1. SiCl3 adsorbed on Ni-terminated δ-Ni2Si(100) (axes b < a < c): rev-vdW-DF2 shortest Si–Ni bond length between adsorbate and surface 2.19 angstrom, shortest Cl–Ni bond length between adsorbate and surface 2.31 angstrom, longest chlorine-silicon bond length in the adsorbate 2.19 angstrom
2. SiH3Cl adsorbate on a clean NiAl(110) substrate, non-dissociative adsorption, θ = 1.08 nm⁻²: r²SCAN+rVV10 (remark: partly dissociated, with a bond stretched by over 18%; at best metastable, as a reacted form is lower in r2SCAN+rVV10) shortest bond from adsorbate Si to surface Ni 2.27 angstrom, shortest bond from adsorbate H to surface Ni 1.53 angstrom, largest Si-H bond length change upon adsorption 0.309 angstrom, largest Si-Cl bond length change upon adsorption 0.048 angstrom
3. SiH4 adsorbed on bare NiSi(010), in the setting Pnma, whose b is the shortest axis, coverage 0.89 per nm², intact: RPBE (remark: the thin slab distorts; the surface is metastable, as it has a lower form; at best metastable, as a reacted form is lower in r2SCAN+rVV10) shortest bond from adsorbate Si to surface Ni 2.38 angstrom